{"compound": "PhSH adsorbed on amorphous SiO2 with 2.1 OSiMe3 and 2.1 OH per nm²", "system": "non-dissociative adsorption, θ = 0.69 nm⁻²", "method": "ωB97M-V//r2SCAN+rVV10", "remark": "not checked against measurements; one small patch, and a learned potential made the glass", "adsorption energy (negative if bound) [eV]": -0.66}